Relaxed structures from a DFT study of the reaction MoBr4* → MoBr3* + Br* on Si-terminated tetragonal MoSi2(112) precovered with 4.0 N(CH3)2 per nm²

They can include metastable forms and reference structures, such as a clean host or a free molecule. Learned potentials proposed many of the starting structures, and made any amorphous part.

A slab (C10H30Mo24N5Si60), relaxed in rev-vdW-DF2 with the first 48 atoms held:
129
Lattice="12.8556 0 0 -3.222 9.6417 0 0 0 25" pbc="T T F"
Si 3.178 3.18 6
Si 9.606 3.18 6
Si -0.039 6.394 6
Si 6.389 6.394 6
Si 3.172 9.608 6
Si 9.6 9.608 6
Si 5.609 2.397 6.673
Si 12.036 2.397 6.673
Si 2.392 5.611 6.673
Si 8.82 5.611 6.673
Si -0.825 8.825 6.673
Si 5.603 8.825 6.673
Mo 1.581 1.583 7.321
Mo 8.009 1.583 7.321
Mo 4.793 4.797 7.321
Mo 11.22 4.797 7.321
Mo 1.576 8.011 7.321
Mo 8.004 8.011 7.321
Si 3.982 0.769 7.968
Si 10.41 0.769 7.968
Si 0.765 3.983 7.968
Si 7.193 3.983 7.968
Si 3.977 7.197 7.968
Si 10.404 7.197 7.968
Si 3.196 3.199 8.641
Si 9.624 3.199 8.641
Si -0.02 6.413 8.641
Si 6.407 6.413 8.641
Si 3.191 9.627 8.641
Si 9.619 9.627 8.641
Mo 5.597 2.385 9.289
Mo 12.024 2.385 9.289
Mo 2.38 5.599 9.289
Mo 8.808 5.599 9.289
Mo -0.836 8.813 9.289
Mo 5.591 8.813 9.289
Si 1.57 1.571 9.937
Si 7.997 1.571 9.937
Si 4.781 4.785 9.937
Si 11.209 4.785 9.937
Si 1.564 7.999 9.937
Si 7.992 7.999 9.937
Si 4 0.787 10.609
Si 10.428 0.787 10.609
Si 0.784 4.001 10.609
Si 7.212 4.001 10.609
Si 3.995 7.215 10.609
Si 10.423 7.215 10.609
Mo 9.626 3.184 11.234
Mo 3.19 9.629 11.246
Mo 9.603 9.623 11.246
Mo 3.173 3.205 11.284
Mo -0.019 6.394 11.254
Mo 6.407 6.409 11.26
Si 8.774 5.633 11.826
Si -0.777 2.34 11.853
Si 5.6 2.415 11.884
Si 2.411 5.602 11.87
Si -0.822 8.85 11.86
Si 5.603 8.834 11.853
Si -1.59 4.848 12.549
Si 8.026 1.598 12.582
Si 1.563 1.584 12.8
Si 4.79 4.794 12.828
Si 1.583 8.027 12.785
Si 8.001 7.991 12.753
Mo 3.997 0.788 13.138
Mo -2.404 7.234 13.141
Mo 4.014 7.242 13.138
Mo 10.415 0.827 13.2
Mo 7.249 3.985 13.176
Mo 0.797 4.046 13.256
Si -0.04 6.481 13.804
Si 3.196 9.623 13.802
Si 9.545 9.604 13.833
Si 3.218 3.174 13.872
Si 6.447 6.314 13.89
Si 11.471 2.958 14.103
Si 9.296 5.232 14.132
Si 5.749 8.693 14.312
Si 5.832 2.269 14.526
Si 2.325 5.848 14.473
Si -0.872 8.979 14.487
Si 9.075 2.724 14.567
N -0.215 3.425 15.401
H 0.913 1.633 15.569
H -1.414 5.146 15.78
H 1.928 8.183 15.95
C 0.491 2.415 16.208
N 2.286 6.118 16.214
N -1.006 8.952 16.227
N 5.835 2.229 16.279
N 9.099 2.643 16.316
C -0.673 4.514 16.291
H -2.473 7.443 16.255
H 10.361 0.959 16.407
H 5.03 4.162 16.379
H 6.856 0.404 16.49
H 3.578 0.886 16.479
H 7.883 4.348 16.553
H 0.175 5.148 16.59
C 2.308 7.482 16.707
H 1.307 2.898 16.76
H 2.717 4.168 16.832
H -0.193 1.95 16.94
C 5.243 3.306 17.036
H 3.333 7.798 16.996
C -1.914 8.085 16.953
C 2.923 0.239 17.083
C 6.322 1.144 17.101
C 9.855 1.666 17.08
C 8.591 3.734 17.129
H -1.146 4.084 17.191
C 2.639 5.176 17.249
H 4.297 2.986 17.517
H 9.408 4.389 17.493
H -2.646 8.677 17.539
H 5.509 0.629 17.646
H 1.663 7.564 17.603
H 2.218 0.878 17.651
H 10.614 2.16 17.717
H 3.611 5.433 17.715
H -1.363 7.435 17.663
H 9.196 1.083 17.752
H 5.913 3.655 17.845
H 0.319 9.346 17.83
H 7.029 1.523 17.862
H 8.065 3.347 18.019
H 1.881 5.168 18.059
